Calculations on the (100) surface of TaPt5 (Cmmm) (9.8 Å film) with EAM (force field) yield a surface energy of 2.03 J m-2.
Calculations on the tetragonal Ir2PdGa3(110) surface (P4/mmm) (10.3 Å slab) with HISS (remark: doubtful: it includes the strain energy of another functional's geometry) yield a surface energy of 1.69 J m-2.
Calculations on a neutral Ni-site vacancy (VNi) (site 2 of 3) in tetragonal Y2MnNi4P3 (P-4m2) (40-site supercell) with HSE03 yield a net magnetic moment of the simulation cell (spin only) of 18.3 μ_B and a largest local spin magnetic moment μ_spin of 4.009 μ_B.
Calculations on trigonal Mg3Ag2Ga4Al2 (P-3m1) with r2SCAN yield a V/N of 18.8 Å3/atom.
Calculations on a neutral Al-site vacancy (VAl) (12-fold site) in tetragonal ScCoAl5 (P4/mmm) (28-atom supercell, elemental reference states) with rMS-RPBEl yield a formation energy E_f of 1.89 eV.
With PET-OMAD-S (machine-learned potential), we obtain for a neutral Mo-site vacancy (VMo) in orthorhombic MoSi3C4 (Pmm2) (32-atom supercell, elemental reference states) a formation energy E_f of 1.94 eV.
With PBEsol, we obtain for a neutral Cu vacancy in CuAl2O4 (Fd-3m) (28-atom cell) a density of electronic states g(E) within roughly 0.4 eV on either side of the Fermi level of 0.467 states/eV per atom, a spin polarisation in the vicinity of the Fermi level of -72.86 %, a net magnetic moment of the simulation cell (spin only) of 5 μ_B and a largest local spin magnetic moment μ_spin of 0.772 μ_B.
With optB88-vdW, we obtain for a Ta dopant on a Nb site (TaNb) in A15 Nb3Ir (1/24 substitution) a density of electronic states g(E) within roughly 0.4 eV on either side of the Fermi level of 0.771 states/eV per atom.
Calculations on a neutral Rh-site vacancy (VRh) (site 1 of 5) in tetragonal Rh14CuAl (P4/mmm) (32-atom supercell, elemental reference states) with LDA (remark: doubtful: it includes the strain energy of another functional's geometry) yield a formation energy E_f of 2.41 eV.
Calculations on the (110) surface of Pt3Cu2 (P4/m) (8.6 Å film) with PBEsol yield a surface energy of 2.24 J m-2.
Calculations on orthorhombic Na3Ba2SrAsSb2 (Amm2) with PBEsol+D3(BJ) (remark: doubtful: it includes the strain energy of another functional's geometry) yield a mixing enthalpy with respect to P-62m Na3Ba3AsSb2 and P-62m Na3Sr3AsSb2 of 1.142 meV/atom.
With HSE06, we obtain for the monoclinic Y2Cu2Ga(100) surface (C2/c) (9.1 Å slab) a calculated energy band gap of 0.00 eV.